Simulation summary

Formula & Symmetry & System & Method & Remark & Result \\
\hline
TiTa2NbO8 & C222 & - & SevenNet-l3i5 (machine-learned potential) & - & volume 12.7 Å³/atom \\
K4Na2SbBi & P-6m2 & -3.6% uniaxial strain along [1-100] & revTPSS & - & computed band gap 0.16 eV \\
Ge2SeTe & Pmn21 & +2.4% biaxial strain in the (010) plane & r2SCAN+rVV10 & - & lattice constant a 4.071 Å; lattice constant b 11.25 Å; lattice constant c 4.734 Å; density 5.391 g/cm³; mean distance to the nearest neighbour 2.640 Å; shortest distance from Ge to its first shell of neighbours 2.535 Å \\
CoCu2Ni2 & I4mm & - & PET-OMat-S (machine-learned potential) & - & lowest optical phonon at the zone centre (negative if imaginary) 112.5 cm⁻¹ \\
TaWCo3Al3 & Pmm2 & - & MACE-MPA-0 (machine-learned potential) & without LO-TO splitting & highest zone-center phonon 374 cm-1 \\
Si2SO3 & P1 & P1 order with 42% unlike pairs & r2SCAN & - & energy relative to the C2 order with 54% unlike pairs 11.58 meV/atom \\
ZnGaAlS4 & I-4 & - & MACE-MPA-0 (machine-learned potential) & - & formation energy -0.89 eV/atom \\
paramontroseite vanadium dioxide & Pnma & -1% uniaxial strain along [001] & r2SCAN & - & magnetic moment 0.33 μB/atom \\
Mn2Pt3Zn & P-3m1 & on the lattice of Mn2Co3Zn & r2SCAN & - & density of states within about 0.4 eV of the Fermi level 0.432 states/eV per atom; spin polarisation near the Fermi level -33.95 %; largest spin moment on one atom 3.826 μB \\
TiMn2S6 & C2/m & at 1 GPa & PBEsol+DMFT & - & computed band gap 0.00 eV \\
Sc2CuAgTe4 & Ima2 & - & PBEsol & - & hole mass (harmonic mean over directions) 0.288 m_e \\
AlSiO3 & P-31m & +1% biaxial strain in the (0001) plane & PET-MAD-S 1.6 (machine-learned potential) & - & energy relative to the unstrained cell 2.832 meV/atom; mean in-plane stress, positive in tension 4.176 GPa \\
LiAsO2 & P4/nmm & - & HSE06+D3 & - & density 4.296 g/cm³; mean distance to the nearest neighbour 1.884 Å; lattice constant a 3.140 Å; lattice constant c 8.926 Å; mean distance from the As site to its first shell of neighbours 1.732 Å \\
Cs2YScSe4 & P-3m1 & - & DD-r2SCANH & - & computed smallest direct gap 3.581 eV \\
FeRh4CuGa2 & P4/mmm & - & AM05 & - & density of states within about 0.2 eV of the Fermi level 0.484 states/eV per atom; spin polarisation near the Fermi level -8.14 %; largest spin moment on one atom 3.252 μB \\
HgCd3Se2Te2 & R3m & -3% biaxial strain in the (10-10) plane, other dimensions held & HSE06 & - & computed smallest direct gap 0.689 eV; energy relative to the unstrained cell 20.49 meV/atom; mean in-plane stress, positive in tension -3.464 GPa \\